{"formula": "TiMoAlC", "sg": "P-6m2", "xc": "GGA-PBEsol", "ρ_calc [g/cc]": 5.739, "average distance from each atom to its closest neighbor [Å]": 2.267, "unit cell dimension a [Å]": 3.008, "unit cell dimension c [Å]": 13.50, "avg. NN distance at the Mo site (3 neighbors) [Å]": 2.104}
{"formula": "rhombohedral lead ruthenium arsenide (PbRuAs₂)", "sg": "R3m", "case": "at 4 gigapascals", "xc": "GGA-PBE", "electronic density of states near the Fermi level (within about 0.2 eV) [states/eV per atom]": 0.741}
{"formula": "hexagonal NdNiPdAl₃ intermetallic", "sg": "P6₃/mmc", "case": "under biaxial strain of -1.5% in the (0001) plane, other dimensions fixed", "xc": "GGA-PBEsol", "average distance from each atom to its closest neighbor [Å]": 2.628, "shortest center-to-vertex distance in the Ni coordination polyhedron [Å]": 2.545, "maximum distance from Ni to its first-shell neighbors [Å]": 2.545}
{"formula": "trigonal indium aluminum arsenide (InAl₂As₃)", "sg": "P3m1", "case": "under biaxial strain of -3% in the (0001) plane, other dimensions fixed", "xc": "r²SCAN", "ΔE vs. the undeformed cell [meV per atom]": 25.36, "average in-plane stress (σ_xx + σ_yy)/2 (tensile > 0) [GPa]": -5.840}